Task: estimate the HSE06 ΔSCF on r²SCAN geometries result for an In atom (with a share of the trapped electrons; neighbours O at 2.15, 2.16, 2.27 and 2.43 Å; nearest metal Zn at 2.94 Å; 1.88 Å from the defect) at an O vacancy (charge 0; the missing O was bonded to 1 In and 2 Zn; nearest metals Zn at 1.9 Å, In at 1.9 Å, Zn at 2.3 Å, Ga at 2.8 Å and Ga at 3.0 Å) in InGaZnO4 (amorphous) (remark: not checked against measurements; a learned potential made the glass).
Answer: In 3d XPS binding energy shift vs. the mean over In atoms in the defect-free film -0.61 eV

Task: estimate the HSE06 ΔSCF on r²SCAN geometries result for an In atom (neighbours O at 2.07, 2.10, 2.18, 2.20, 2.35 and 2.49 Å; nearest metal In at 2.94 Å; 3.03 Å from the defect) at interstitial H (charge +1; as a hydroxyl; nearest metals In at 2.6 Å, In at 2.6 Å, In at 2.9 Å, In at 3.0 Å and In at 3.2 Å) in In2O3 (amorphous) (remark: not checked against measurements; a learned potential made the glass; without the cell's charged background, about 0.2 eV higher per unit of positive charge).
Answer: In 3d XPS binding energy shift vs. the mean over In atoms in the defect-free film 0.36 eV